DFT results

crystal, symmetry, case, theory, result
BaTi2HfO6, P4/mmm, at 16 GPa, DFT-PBEsol, electronic density of states near the Fermi level (within about 0.2 eV) 0.423 states/eV per atom
In2Ga2SSe3, P3m1, -, r²SCAN+D4, volume per atom 26.5 Å^3/atom